Simulation summary

* reaction Pt(CH3)2(CO)2* → Pt(CH3)(CO)2* + CH3* on Si-terminated PtSi(011) (axes b < a < c) precovered with 3.8 CH3 per nm², slab cell with a surface area of 1.58 nm²: harmonic transition-state theory on RPBE//rev-vdW-DF2 (remark: may be too fast, as any rise to the separated fragments isn't counted; the reactant is unbound in this method, so this means little) base-10 logarithm of the forward reaction rate constant in s⁻¹ at 200 °C 6.9, base-10 logarithm of the forward reaction rate constant in s⁻¹ at 300 °C 7.8, base-10 logarithm of the forward reaction rate constant in s⁻¹ at 400 °C 8.5
* reaction Ir(hfac)(CO)2* → Ir(hfac)(CO)* + CO* on Ir(111) precovered with 5.6 NH per nm², 1.61 nm² cell, hfac: hexafluoroacetylacetonate: harmonic transition-state theory on rev-vdW-DF2 (remark: this method missed its lab check on clean surfaces' barriers; the layer rearranges into a lower form than its reference; the layer has a lower arrangement that the search missed; the barrier may be too high, as the path starts above the reactants' lowest state; counts from the reactant's rearranged layer; the top may be too high, as its layer is in a higher form than the reactant's; the search may have missed a lower arrangement of the layer; may be too fast, as any rise to the separated fragments isn't counted) base-10 logarithm of the forward reaction rate constant in s⁻¹ at 200 °C 4.6, base-10 logarithm of the forward reaction rate constant in s⁻¹ at 300 °C 6.1, base-10 logarithm of the forward reaction rate constant in s⁻¹ at 400 °C 7.2
* the reaction Ru(dmbd)(CO)3* → Ru(dmbd)(CO)2* + CO* on Al-terminated RuAl(100) precovered with 1.9 CH3CH(CH2)CH3 per nm², 1.61 nm² cell, dmbd: 2,3-dimethylbutadiene: harmonic transition-state theory on rev-vdW-DF2 (remark: this method missed its lab check on clean surfaces' barriers; the saddle has no imaginary mode on a rigid slab; may be too fast, as any rise to the separated fragments isn't counted) base-10 logarithm of the forward reaction rate constant in s⁻¹ at 200 °C 7.0, base-10 logarithm of the forward reaction rate constant in s⁻¹ at 300 °C 8.0, base-10 logarithm of the forward reaction rate constant in s⁻¹ at 400 °C 8.7
* the reaction HCO* → CH* + O* on Si-terminated Mo3Si(110) precovered with 17.7 Si per nm², 1.35 nm² cell: harmonic transition-state theory on r2SCAN+rVV10//rev-vdW-DF2 (remark: the same calculation in rev-vdW-DF2 missed its lab check on clean surfaces' barriers; the surface itself rearranges; the search may have missed a lower arrangement of the layer) base-10 logarithm of the forward reaction rate constant in s⁻¹ at 200 °C 8.4, base-10 logarithm of the forward reaction rate constant in s⁻¹ at 300 °C 9.2, base-10 logarithm of the forward reaction rate constant in s⁻¹ at 400 °C 9.8
* surface step Si3H8* → SiH3SiH2* + SiH3* on Si-terminated C54-TiSi2(111) with a preadsorbed I coverage of 5.9 nm⁻², slab cell with a surface area of 1.36 nm²: harmonic transition-state theory on rev-vdW-DF2 (remark: this method missed its lab check on clean surfaces' barriers; it may split as it lands; the layer has a lower arrangement that the search missed; the layer rearranges into a higher form than its reference, and a lower one may exist) base-10 logarithm of the forward reaction rate constant in s⁻¹ at 200 °C -2.3, base-10 logarithm of the forward reaction rate constant in s⁻¹ at 300 °C -0.2, base-10 logarithm of the forward reaction rate constant in s⁻¹ at 400 °C 1.4
* reaction Al(CH3)2Cl* → Al(CH3)Cl* + CH3* on Al/Sc-terminated Al3Sc(111) precovered with 2.5 Me-amd per nm², 2.03 nm² cell, Me-amd: N,N'-dimethylacetamidinate: harmonic transition-state theory on RPBE//rev-vdW-DF2 (remark: the layer rearranges into a higher form than its reference, and a lower one may exist; may be too fast, as any rise to the separated fragments isn't counted; the reactant is unbound in this method, so this means little) base-10 logarithm of the forward reaction rate constant in s⁻¹ at 200 °C 1.3, base-10 logarithm of the forward reaction rate constant in s⁻¹ at 300 °C 3.2, base-10 logarithm of the forward reaction rate constant in s⁻¹ at 400 °C 4.5
* the reaction Ru(CO)4* → Ru(CO)3* + CO* on Ru(0001): harmonic transition-state theory on RPBE//rev-vdW-DF2 (remark: a ligand is bound by another atom than usual; it probably has a faster way to split; an earlier saddle may be higher) base-10 logarithm of the forward reaction rate constant in s⁻¹ at 200 °C 13.0, base-10 logarithm of the forward reaction rate constant in s⁻¹ at 300 °C 13.1, base-10 logarithm of the forward reaction rate constant in s⁻¹ at 400 °C 13.1, log10 of the backward rate constant in site⁻¹ s⁻¹ at 300 °C and unit coverages 6.1
* the reaction MoO2Br2* + H* → MoO2Br* + HBr* on Si-terminated tetragonal MoSi2(112) precovered with 7.3 H per nm², 1.24 nm² cell: harmonic transition-state theory on RPBE//rev-vdW-DF2 (remark: the surface itself rearranges; the layer rearranges into a higher form than its reference, and a lower one may exist; may be too fast, as any rise to the separated fragments isn't counted) log10 of the forward rate constant in s⁻¹ at 200 °C, per site at unit coverages 3.1, log10 of the forward rate constant in s⁻¹ at 300 °C, per site at unit coverages 5.1, log10 of the forward rate constant in s⁻¹ at 400 °C, per site at unit coverages 6.5
* MoO2I2(ads) → MoOI2(ads) + O(ads) on Mo(321) at an I precoverage of 5.4 nm⁻², slab cell with a surface area of 1.11 nm²: harmonic transition-state theory on optB88-vdW//rev-vdW-DF2 (remark: the same calculation in rev-vdW-DF2 missed its lab check on clean surfaces' barriers; the layer rearranges into a higher form than its reference, and a lower one may exist; the barrier may be far too high, as the path may not begin at the reactant's lowest pose; may be too fast, as any rise to the separated fragments isn't counted) base-10 logarithm of the forward reaction rate constant in s⁻¹ at 200 °C 5.5, base-10 logarithm of the forward reaction rate constant in s⁻¹ at 300 °C 6.8, base-10 logarithm of the forward reaction rate constant in s⁻¹ at 400 °C 7.7
* the reaction Ni(CH2CHCH2)(Cp)* → Ni(CH2CHCH)(Cp)* + H* on Si-terminated NiSi2(111) precovered with 5.2 CH3 per nm², 1.15 nm² cell: harmonic transition-state theory on RPBE//rev-vdW-DF2 (remark: may be too fast, as any rise to the separated fragments isn't counted; the reactant is unbound in this method, so this means little) base-10 logarithm of the forward reaction rate constant in s⁻¹ at 200 °C 3.7, base-10 logarithm of the forward reaction rate constant in s⁻¹ at 300 °C 5.5, base-10 logarithm of the forward reaction rate constant in s⁻¹ at 400 °C 6.7
* reaction Ni(Me-amd)* → Ni(CH3NC(CH3)NCH2)* + H* on Al-terminated NiAl(100), Me-amd: N,N'-dimethylacetamidinate: harmonic transition-state theory on r2SCAN+rVV10//rev-vdW-DF2 (remark: the same calculation in rev-vdW-DF2 missed its lab check on barriers; the barrier may be too low, as DFT didn't follow the whole path) base-10 logarithm of the forward reaction rate constant in s⁻¹ at 200 °C 9.0, base-10 logarithm of the forward reaction rate constant in s⁻¹ at 300 °C 9.7, base-10 logarithm of the forward reaction rate constant in s⁻¹ at 400 °C 10.2, log10 of the backward rate constant in site⁻¹ s⁻¹ at 300 °C and unit coverages 6.2
* dissociation of adsorbed SiH2Cl2 into adsorbed SiHCl2 and H on the I-covered, Si-terminated NbSi2(10-12) surface (5.2 I nm⁻²), slab cell with a surface area of 1.53 nm²: harmonic transition-state theory on optB88-vdW//rev-vdW-DF2 (remark: the same calculation in rev-vdW-DF2 missed its lab check on clean surfaces' barriers; the surface itself rearranges; the layer rearranges into a higher form than its reference, and a lower one may exist; the barrier may be far too high, as the top wasn't joined to the reactant; no saddle, as the path falls straight to the products) base-10 logarithm of the forward reaction rate constant in s⁻¹ at 200 °C 6.3, base-10 logarithm of the forward reaction rate constant in s⁻¹ at 300 °C 7.2, base-10 logarithm of the forward reaction rate constant in s⁻¹ at 400 °C 7.8
* SiF3CH3(a) → CH3(a) + SiF3(a), CoSi2(110), Co/Si termination: harmonic transition-state theory on r2SCAN+rVV10//rev-vdW-DF2 (remark: the same calculation in rev-vdW-DF2 missed its lab check on barriers; DFT didn't follow the whole path) base-10 logarithm of the forward reaction rate constant in s⁻¹ at 200 °C 2.2, base-10 logarithm of the forward reaction rate constant in s⁻¹ at 300 °C 3.8, base-10 logarithm of the forward reaction rate constant in s⁻¹ at 400 °C 4.9, log10 of the backward rate constant in site⁻¹ s⁻¹ at 300 °C and unit coverages 1.1, log₁₀ of the surface reaction probability per collision from the gas phase at 300 °C -8.7
* the reaction Al(EtCp)(CH3)2* → Al(EtCp)(CH3)* + CH3* on Al-terminated Ni2Al3(10-11): harmonic transition-state theory on RPBE//rev-vdW-DF2 (remark: an adsorbate's ring lies on the surface, and has nearly left its metal; the saddle has no imaginary mode on a rigid slab; the saddle is mainly another motion than the bond's breaking; further bonds break past the saddle) base-10 logarithm of the forward reaction rate constant in s⁻¹ at 200 °C 10.1, base-10 logarithm of the forward reaction rate constant in s⁻¹ at 300 °C 10.4, base-10 logarithm of the forward reaction rate constant in s⁻¹ at 400 °C 10.7, log10 of the backward rate constant in site⁻¹ s⁻¹ at 300 °C and unit coverages 8.5
* the reaction Hf(CH3)(NH2)Cp2* → Hf(CH3)Cp2* + NH2* on Hf/N-terminated HfN(100): harmonic transition-state theory on RPBE//rev-vdW-DF2 base-10 logarithm of the forward reaction rate constant in s⁻¹ at 200 °C 4.7, base-10 logarithm of the forward reaction rate constant in s⁻¹ at 300 °C 6.2, base-10 logarithm of the forward reaction rate constant in s⁻¹ at 400 °C 7.3, log10 of the backward rate constant in site⁻¹ s⁻¹ at 300 °C and unit coverages 10.4
* reaction Hacac* → acac* + H* on Al/Cu-terminated θ-CuAl2(101), Hacac: acetylacetone (enol), acac: acetylacetonate: harmonic transition-state theory on r2SCAN+rVV10//rev-vdW-DF2 (remark: the same calculation in rev-vdW-DF2 missed its lab check on barriers) base-10 logarithm of the forward reaction rate constant in s⁻¹ at 200 °C 11.5, base-10 logarithm of the forward reaction rate constant in s⁻¹ at 300 °C 11.9, base-10 logarithm of the forward reaction rate constant in s⁻¹ at 400 °C 12.2, log10 of the backward rate constant in site⁻¹ s⁻¹ at 300 °C and unit coverages 0.4, log₁₀ of the surface reaction probability per collision from the gas phase at 300 °C 0.0
* the reaction Rh(Me-amd)(CO)2* → Rh(Me-amd)(CO)* + CO* on Rh(111) precovered with 5.7 NH per nm², 1.57 nm² cell, Me-amd: N,N'-dimethylacetamidinate: harmonic transition-state theory on r2SCAN+rVV10//rev-vdW-DF2 (remark: the same calculation in rev-vdW-DF2 missed its lab check on clean surfaces' barriers; the slab's lower magnetic state isn't used; may be too fast, as any rise to the separated fragments isn't counted) base-10 logarithm of the forward reaction rate constant in s⁻¹ at 200 °C 10.2, base-10 logarithm of the forward reaction rate constant in s⁻¹ at 300 °C 10.7, base-10 logarithm of the forward reaction rate constant in s⁻¹ at 400 °C 11.0, log10 of the reactive sticking coefficient at 300 °C, neglecting site blocking by the layer 0.0
* reaction W((CH3)3CN)2(N(CH3)2)2* → W((CH3)3CN)2(CH3NCH2)(N(CH3)2)* + H* on Si-terminated tetragonal WSi2(112): harmonic transition-state theory on optB88-vdW//rev-vdW-DF2 (remark: the same calculation in rev-vdW-DF2 missed its lab check on barriers) base-10 logarithm of the forward reaction rate constant in s⁻¹ at 200 °C -3.9, base-10 logarithm of the forward reaction rate constant in s⁻¹ at 300 °C -0.9, base-10 logarithm of the forward reaction rate constant in s⁻¹ at 400 °C 1.2, log10 of the backward rate constant in site⁻¹ s⁻¹ at 300 °C and unit coverages -2.1, log₁₀ of the surface reaction probability per collision from the gas phase at 300 °C 0.0
* surface reaction TaNI3(a) → TaNI2(a) + I(a) on the N termination of ε-TaN(10-11): harmonic transition-state theory on r2SCAN+rVV10//rev-vdW-DF2 (remark: the same calculation in rev-vdW-DF2 missed its lab check on barriers; the saddle has no imaginary mode on a rigid slab) base-10 logarithm of the forward reaction rate constant in s⁻¹ at 200 °C 12.2, base-10 logarithm of the forward reaction rate constant in s⁻¹ at 300 °C 12.2, base-10 logarithm of the forward reaction rate constant in s⁻¹ at 400 °C 12.2, log10 of the backward rate constant in site⁻¹ s⁻¹ at 300 °C and unit coverages 6.1
* Al(CH3)F2* → Al(CH3)F* + F* step on Al-terminated D0₂₃-ZrAl3(110): harmonic transition-state theory on rev-vdW-DF2 (remark: this method missed its lab check on barriers) base-10 logarithm of the forward reaction rate constant in s⁻¹ at 200 °C 8.7, base-10 logarithm of the forward reaction rate constant in s⁻¹ at 300 °C 9.5, base-10 logarithm of the forward reaction rate constant in s⁻¹ at 400 °C 10.1, log10 of the backward rate constant in site⁻¹ s⁻¹ at 300 °C and unit coverages 10.9, log₁₀ of the surface reaction probability per collision from the gas phase at 300 °C 0.0
* reaction Ni(CH2CHCH2)(Cp)* → Ni(CH2CCH2)(Cp)* + H* on Ni-terminated δ-Ni2Si(100) (axes b < a < c): harmonic transition-state theory on rev-vdW-DF2 (remark: this method missed its lab check on barriers; an adsorbate's ring lies on the surface, and has nearly left its metal; the barrier may be too low, as DFT didn't follow the whole path; DFT didn't follow the whole path) base-10 logarithm of the forward reaction rate constant in s⁻¹ at 200 °C -1.0, base-10 logarithm of the forward reaction rate constant in s⁻¹ at 300 °C 1.5, base-10 logarithm of the forward reaction rate constant in s⁻¹ at 400 °C 3.3, log10 of the backward rate constant in site⁻¹ s⁻¹ at 300 °C and unit coverages 3.4
* elementary step Si3H8* → SiH3SiH2* + SiH3* over Co/Si-terminated CoSi(100) at an iPr-dad precoverage of 0.6 per nm², 1.56 nm² cell, iPr-dad: 1,4-diisopropyl-1,4-diazabutadiene: harmonic transition-state theory on optB88-vdW//rev-vdW-DF2 (remark: the same calculation in rev-vdW-DF2 missed its lab check on clean surfaces' barriers; an adsorbate has partly split; an adsorbed state may be short-lived; it may split as it lands) base-10 logarithm of the forward reaction rate constant in s⁻¹ at 200 °C 8.8, base-10 logarithm of the forward reaction rate constant in s⁻¹ at 300 °C 9.5, base-10 logarithm of the forward reaction rate constant in s⁻¹ at 400 °C 10.0
* the reaction AlH(CH3)2I* → Al(CH3)2I* + H* on Al/Cu-terminated η2-CuAl(001) (axes b < c < a): harmonic transition-state theory on rev-vdW-DF2 (remark: this method missed its lab check on barriers; the barrier may be too low, as DFT didn't follow the whole path) base-10 logarithm of the forward reaction rate constant in s⁻¹ at 200 °C 4.0, base-10 logarithm of the forward reaction rate constant in s⁻¹ at 300 °C 5.4, base-10 logarithm of the forward reaction rate constant in s⁻¹ at 400 °C 6.4, log10 of the backward rate constant in site⁻¹ s⁻¹ at 300 °C and unit coverages 5.8
* SiCl2I2(ads) → SiCl2I(ads) + I(ads) on Si-terminated Mo5Si3(110): harmonic transition-state theory on rev-vdW-DF2 (remark: this method missed its lab check on barriers; DFT didn't follow the whole path) base-10 logarithm of the forward reaction rate constant in s⁻¹ at 200 °C 11.1, base-10 logarithm of the forward reaction rate constant in s⁻¹ at 300 °C 11.4, base-10 logarithm of the forward reaction rate constant in s⁻¹ at 400 °C 11.5, log10 of the backward rate constant in site⁻¹ s⁻¹ at 300 °C and unit coverages -4.9, log₁₀ of the surface reaction probability per collision from the gas phase at 300 °C -0.1